Simulation summary

[r2SCAN+rVV10] CuInTe2 in I-42d, (102) surface: surface formation energy = 0.51 J/m²
[r2SCAN+rVV10] IPZn2(110) surface in No. 33: surface formation energy = 0.53 J/m²
[r2SCAN+rVV10] BaLa2GeSe2 in Cmcm, (010) surface: surface formation energy = 0.42 J/m²
[DFT (PBEsol)] Hf2N4Si(111) surface in No. 227 (remark: perhaps lowered by a distortion): surface formation energy = 1.58 J/m²
[r2SCAN meta-GGA] TiSi3C4 in R3m, (01-15) surface (remark: may be polar): surface formation energy = 2.71 J/m²
[r2SCAN meta-GGA] Mg16TcSb7N24 in Pm, (101) surface (remark: may be polar): surface formation energy = 1.15 J/m²
[DFT (PBEsol)] N6Re3Zn(0001) surface in No. 193: surface formation energy = 0.89 J/m²
[r2SCAN meta-GGA] wurtzite-kesterite Cu2GeO4Zn(110) surface (remark: may be polar): surface formation energy = 0.58 J/m²
[DFT (PBEsol)] N10Nb2Zr7(0001) surface in No. 194: surface formation energy = 0.13 J/m²
[r2SCAN meta-GGA] Ni11Y3(110) surface in No. 225: surface formation energy = 1.74 J/m²
[r2SCAN+U] Cu3Ge2O12Ta2(111) surface in No. 201: surface formation energy = 1.60 J/m²
[r2SCAN+rVV10] CuPd2Te4W(212) surface in No. 111 (remark: perhaps lowered by a distortion): surface formation energy = 0.66 J/m²
[r2SCAN meta-GGA] Ga3Ge5Pt4(111) surface in No. 215: surface formation energy = 0.84 J/m²
[r2SCAN+rVV10] AlAuTe2(102) surface in No. 122: surface formation energy = 0.36 J/m²
[r2SCAN meta-GGA] Fe3Si2Y(10-11) surface in No. 191: surface formation energy = 2.08 J/m²
[r2SCAN meta-GGA] Zr2TiSi in P42/n, (001) surface: surface formation energy = 1.77 J/m²
[r2SCAN meta-GGA] CuMg2Ni3(01-12) surface in No. 166, no spin: surface formation energy = 1.75 J/m²
[r2SCAN+rVV10] CaMgS4Sn(112) surface in No. 62 (remark: perhaps lowered by a distortion): surface formation energy = 0.65 J/m²
[r2SCAN meta-GGA] BaInPbPdRh(111) surface in No. 129: surface formation energy = 0.82 J/m²
[r2SCAN+rVV10] LaMg3Sb3(11-23) surface in No. 148: surface formation energy = 0.57 J/m²
[r2SCAN meta-GGA] CuF16RbSc2Zr2(001) surface in No. 2 (remark: perhaps lowered by a distortion): surface formation energy = 0.75 J/m²
[r2SCAN meta-GGA] Sc2Hf3Si3 in P63/mcm, (10-11) surface: surface formation energy = 1.99 J/m²
[r2SCAN meta-GGA] Cs2MgTe2(130) surface in No. 72: surface formation energy = 0.16 J/m²
[r2SCAN meta-GGA] Ca5Pt3(112) surface in No. 140: surface formation energy = 0.73 J/m²
[r2SCAN+rVV10] Br18Cs6NaPb5(100) surface in No. 2: surface formation energy = 0.27 J/m²
[r2SCAN+rVV10] AgBa2O3(110) surface in No. 71, another cut: surface formation energy = 0.76 J/m²
[r2SCAN meta-GGA] GeTh(103) surface in No. 109: surface formation energy = 0.89 J/m²
[r2SCAN meta-GGA] C2HfV2(0001) surface in No. 166: surface formation energy = 2.44 J/m²
[r2SCAN meta-GGA] CaO16Pb3W4(112) surface in No. 81: surface formation energy = 0.44 J/m²
[r2SCAN meta-GGA] N17O4Zr19(0001) surface in No. 160: surface formation energy = 0.07 J/m²
[r2SCAN+rVV10] MgCl2·2H2O in C2/m, (001) surface: surface formation energy = 0.45 J/m²
[r2SCAN meta-GGA] C4LiNa3O8(100) surface in No. 1: surface formation energy = 0.33 J/m²